{"compound": "ordered Mg₀.₁₂₅Zn₀.₈₇₅Se", "space_group": "F-43m", "system": "magnesium-site rhenium, ordered alloy", "method": "r2SCAN with HSE06 band edges", "remark": "spin-orbit coupling matters here, and is left out; less sure for a partly filled d or f shell; a charge may not be stable; the host's gap may be too narrow", "(3+/2+) level relative to the valence band maximum [eV]": 0.20, "(3+/2+) level's depth below the conduction band minimum [eV]": 2.29}
{"compound": "hexagonal GaN", "system": "magnesium-zinc pair (Mg_Ga–Zn_Ga), most stable geometry for each charge state", "method": "DFT (r2SCAN)", "remark": "its two charges lie on unlike sites or axes; not checked against measurements", "(0/-) level relative to the valence band maximum [eV]": 0.22, "pressure coefficient of the (0/-1) transition level relative to the valence band maximum [meV/GPa]": 2, "∂(E_CBM − ε(0/-1))/∂P [meV/GPa]": 33}
{"compound": "4H-SiC", "system": "boron-gallium pair (B_Si–Ga_Si), most stable geometry for each charge state", "method": "DD-r2SCAN", "remark": "the pair may not be bound; not checked against measurements", "(-/2-) level relative to the valence band maximum [eV]": 1.21, "pressure coefficient of the (-1/-2) transition level relative to the valence band maximum [meV/GPa]": 3, "∂(E_CBM − ε(-1/-2))/∂P [meV/GPa]": 0}
{"compound": "monoclinic ZrO₂", "space_group": "P2₁/c", "system": "zirconium-site tin, N↑ − N↓ equivalent to 1 μB at q = -1 and 0 μB at q = -2", "method": "HISS", "remark": "one charge is never the lowest (negative U); this method missed its lab check", "(-/2-) level relative to the valence band maximum [eV]": 4.81, "(-/2-) level's depth below the conduction band minimum [eV]": 1.33}